- C4H12Br4FeAs (F-43m, no. 216): PBEsol+SOC net magnetic moment μ 0.23 μ_B/atom
- CuCr4AlSe8 (F-43m, no. 216), +2% uniaxial strain along [110]: mBJ net magnetic moment μ 0.86 μ_B/atom
- B2 iron monoaluminide: DFT (r2SCAN) (remark: doubtful: the cell's symmetry or starting geometry may have kept it from a lower structure) net magnetic moment μ 1.01 μ_B/atom
- Mo3VS8 (P-6m2, no. 187), at 1.5 GPa: rev-vdW-DF2 net magnetic moment μ 0.05 μ_B/atom
- VFe2Pt2 (C2/m, no. 12), +2% uniaxial strain along [010]: DFT (r2SCAN) (remark: doubtful) net magnetic moment μ 0.90 μ_B/atom
- Co3CuAl4 (P3m1, no. 156): HISS net magnetic moment μ 0.63 μ_B/atom
- Fe7Mo6 μ phase: DFT (r2SCAN) net magnetic moment μ 0.92 μ_B/atom
- FePt2Ag (P4/mmm, no. 123), on the lattice of FePt2Zn: DFT (PBEsol) net magnetic moment μ 0.88 μ_B/atom